r²SCAN on r²SCAN+rVV10 geometries run on substrate-free Hf0.5Zr0.5O2 film 8 cation layers thick, cut parallel to the (100) plane of the tetragonal P42/nmc crystal, 3.6 x 3.6 x 5.2 Å reference cell for hkl, interleaved Hf and Zr planes, top and bottom surfaces each with 1 HF adsorbed per 37 Å² cell (remark: not checked against measurements; it may have no barrier to the lower form; sensitive to the arrangement of H; only metastable) finished: magnitude of the vacuum-level offset between the two faces = 0.00 eV